Formula & System & Method & Remark & Transition level above valence band (0/-2) [eV] \\
\hline
tetragonal rutile SnO2 & vacancy-H pair (V_Sn–H_i) & PBE0 & the host may rearrange around v_Sn–H_i(0); v_Sn–H_i can rearrange into a lower defect & 2.28 \\